First-principles data

Ni2Al3(11-20) slab in P-3m1, D513 structure, 16.0 Å slab, relaxed in the 1×1 cell, cut between atomic planes 2.00 Å apart, with Ni and Al outermost on both sides, for the outermost Al atom
functional: r2SCAN meta-GGA
vertical shift from the bulk lattice site (positive towards the vacuum): 0.04 Å
lateral displacement relative to the bulk-terminated position: 0.00 Å
net Bader charge: 1.28 e
minimum Al-Ni distance: 2.424 Å